DFT results

Calculations on a free-standing (100) slab of polar orthorhombic (Pca21) ZrO2 with 4 cation layers (polar axis along c, clean surfaces) with PBEsol on r2SCAN+rVV10 geometries (remark: not checked against measurements; it may have no barrier to the lower form; only metastable) yield a γ_surf (mean of both faces) of 1.8 J m-2, an energy with respect to the bulk monoclinic (P21/c) phase of 766.1 meV per cation and an unsigned vacuum potential jump ΔV_vac between opposite faces of 0.29 eV.

With PBEsol on r2SCAN+rVV10 geometries, we obtain for a substrate-free Hf0.5Zr0.5O2 film 6 cation layers thick, cut parallel to the (100) plane of the monoclinic P21/c crystal (layered Hf/Zr ordering, 2 adsorbed H2O per face, 27 Å² surface cell) (remark: the same calculation in r2SCAN+rVV10 missed its lab check) a γ_surf (mean of both faces, relative to the crystal and free H2O at 0 K) of -0.2 J m-2 and a ΔE_ads per H2O vs. the bare slab (exothermic if negative) of -1.665 eV.

Calculations on anatase TiO2 (001) (bulk I41/amd, free-standing slab, 6 cation layers) (clean film held at -2% biaxial lattice strain) with r2SCAN+rVV10 (remark: not checked against measurements) yield a γ_surf (mean of both faces, relative to the equally strained crystal) of 1.3 J m-2 and an unsigned vacuum potential jump ΔV_vac between opposite faces of 0.00 eV.

With r2SCAN on r2SCAN+rVV10 geometries, we obtain for a free-standing HfO2 slab (parent phase: non-polar orthorhombic Pbcn, orientation: (011), cation layers: 12) (clean slab, indexed to a 4.9 × 5.7 × 5.2 Å bulk cell) (remark: not checked against measurements) a γ_surf (mean of both faces) of 1.8 J m-2, an energy with respect to the bulk monoclinic (P21/c) phase of 456.6 meV per cation, a ΔE_bulk of the parent phase relative to the m-phase (P21/c) of 92.7 meV per cation and an unsigned vacuum potential jump ΔV_vac between opposite faces of 0.00 eV.